First-principles data

r²SCAN+rVV10 run on clean AlN(0001)-2×2 with Al adatoms, neutral In atom on Al's site, 1.00 nm² cell (remark: this method missed its lab check) finished: segregation energy from the fifth atomic layer to an adatom's place (negative if favourable) = -3.86 eV, segregation energy from the fifth atomic layer to the top atomic layer (a site that bears an adatom) (negative if favourable) = -1.92 eV, segregation energy from the fifth atomic layer to the top atomic layer (a threefold site) (negative if favourable) = -1.91 eV, segregation energy from the fifth atomic layer to the third atomic layer (negative if favourable) = -0.07 eV
HSEsol run on periclase (MgO), Mg vacancy next to a F dopant on an O site (V_Mg–F_O), lowest formation energy configuration for each q (remark: not checked against measurements) finished: lowest eigenvalue of the elastic dipole tensor in charge state -1, with the Fermi level at the VBM (positive for lattice expansion) = 1.1 eV, intermediate principal value of the elastic dipole tensor (positive = expansive) for charge state -1, Fermi level at the VBM = 3.3 eV, largest principal value of the elastic dipole tensor in charge state -1 with the Fermi level at the VBM (positive for lattice expansion) = 3.3 eV
RPA+rSE@PBEsol//r²SCAN+rVV10 run on NH3 adsorbed on Si(111), with one CH3 on each top Si atom, coverage 0.87 per nm², intact (remark: not checked against measurements) finished: adsorption energy (negative if bound) = -0.12 eV
DFT (r2SCAN) run on B at the Σ13 (431)[1̄11] symmetric tilt grain boundary in bcc Mo, most stable interstitial site, solute coverage of 1 atom per 1.01 nm² (remark: this method missed its lab check) finished: segregation energy relative to an interstitial site in bulk Mo (negative = favorable segregation) = -2.60 eV
harmonic transition-state theory on optB88-vdW//rev-vdW-DF2 run on surface reaction HCO_ads → CO_ads + H_ads on CoAl(110), Al/Co termination (remark: the same calculation in rev-vdW-DF2 missed its lab check on barriers; the saddle is mainly another motion than the bond's breaking) finished: log10 k_fwd (s⁻¹) at 200 °C = 7.3, log10 k_fwd (s⁻¹) at 300 °C = 8.3, log10 k_fwd (s⁻¹) at 400 °C = 9.1, log10 of the reverse rate constant in s⁻¹ at 300 °C, per site at unit coverages = -3.4
hybrid DFT (HSE06) run on 4H-SiC, S dopant on a C site (S_C), hexagonal C site, spin moment 1 μB in charge state +1 and 0 μB in charge state 0 (remark: such barriers missed their lab check, and real ones can be far lower) finished: Marcus-theory energy barrier to electron capture, initial charge +1 = 0.00 eV, classical hole-capture energy barrier from the crossing of the configuration-coordinate curves, initial charge 0 = 2.27 eV
r²SCAN+rVV10 run on amorphous Si3N4 with 4.3 NH2 and 4.3 NH per nm², tricarbonyl(trimethylenemethane)ruthenium adsorbed on a full inhibitor layer of acetylacetone (enol) (bound by Hacac + NH2* → C5H7O2* + NH3; 3.4 per nm²), 1.16 nm² cell (remark: one patch of a glass that a learned potential made; the slab has a lower form) finished: minimum molecule–inhibitor H–H distance = 2.27 Å, height of the precursor Ru atom above the topmost heavy atom of the undisturbed layer = 2.2 Å, total Bader charge of the adsorbed molecule = 0.00 e
harmonic transition-state theory on rev-vdW-DF2 run on CH₂C(a) → CHC(a) + H(a) on the Si-terminated (112) face of the tetragonal polymorph of MoSi₂ (remark: this method missed its lab check on barriers) finished: log10 of the reverse rate constant in s⁻¹ at 300 °C, per site at unit coverages = -0.3
rev-vdW-DF2//r²SCAN+rVV10 run on BF3 adsorbed on α-cristobalite SiO2(101) with 2.4 OSiMe3 and 2.4 OH per nm², coverage 0.61 per nm², intact (remark: not checked against measurements; distant slab atoms move, so it may depend on the cell's size; one of several forms of this termination) finished: adsorption energy (negative if bound) = -0.46 eV
ωB97X-D3(BJ) run on the gas-phase abstraction Ga(CH3)3 + OH → Ga(CH2)(CH3)2 + H2O finished: reaction entropy ΔSr (298 K, 1 bar) = 12.3 J/(mol K), vibrational zero-point term in ΔrH = 0.5 kJ mol⁻¹
binary-encounter-Bethe (BEB) theory on Hartree-Fock orbitals with an ωB97M-V threshold run on gaseous As(SiH3)3, name: tris(silyl)arsine (remark: not checked against measurements) finished: total ionisation cross section σ_ion for 70 eV electrons = 16.8 Å², total ionisation cross section σ_ion for 100 eV electrons = 15.5 Å², total ionisation cross section σ_ion for 200 eV electrons = 11.3 Å², total ionisation cross section σ_ion for 500 eV electrons = 6.22 Å², total ionisation cross section σ_ion for 1000 eV electrons = 3.67 Å²
rev-vdW-DF2//r²SCAN+rVV10 run on clean TiN(100) surface, reaction [C2H5O]* + Ru(dmbd)(CO)3 → [C2H5O]Ru(dmbd)(CO)2* + CO (Ru(dmbd)(CO)3 = tricarbonyl(2,3-dimethylbutadiene)ruthenium) at a full inhibitor layer of ethanol (bound by EtOH → C2H5O* + ½ H2; 6.7 per nm²), lateral cell area: 1.78 nm² (remark: not checked against measurements; from a constrained structure, not a true saddle) finished: ETS relative to the separated reactants = 5.39 eV, activation energy from the adsorbed state = 5.77 eV
transition-state theory on RPBE//r²SCAN+rVV10 run on Ru(0001) with 4.0 F per nm² on its terrace, etch step *RuF3 + *F → RuF4(g) (the Ru is an adatom, and takes F from the terrace), 1.01 nm² cell (remark: not checked against measurements; a higher saddle may lie on the way; a structure isn't fully relaxed; its electronic state is in doubt; the products lie above the transition state) finished: log10 k for crossing the barrier at 25 °C (k in s⁻¹) = 2.2, log10 k for crossing the barrier at 250 °C (k in s⁻¹) = 6.6, log10 k for crossing the barrier at 600 °C (k in s⁻¹) = 9.0
DFT-PBEsol run on monoclinic (P21/c) ZrO2 with Mg on 3.12% of the cation sites and Mo on 3.12% of the cation sites, stress-free, one quasi-random Zr30MgMoO64 cell (remark: not checked against measurements) finished: shortest axis of the pseudocubic unit cell = 5.118 Å, length of the middle pseudocubic axis = 5.198 Å, longest pseudocubic lattice parameter = 5.288 Å
DFT-PBEsol run on perovskite SrTiO3, (110) film at -3% biaxial strain, space group Imm2 (remark: not checked against measurements) finished: frequency of the lowest optical mode at Γ in the 20-atom cell without LO-TO splitting = 72 cm⁻¹, highest optic-mode wavenumber at the Brillouin-zone centre (cell of 20 atoms, LO–TO splitting omitted) = 856 cm⁻¹
DFT-PBEsol run on wurtzite AlN with 37.5% Sc on the cation sublattice, zero stress, one Al₃₀Sc₁₈N₄₈ special quasirandom structure (SQS) finished: static dielectric tensor component ε11 = ε22 at constant strain (3 ∥ c) = 10.14, clamped static relative permittivity along the c axis = 14.35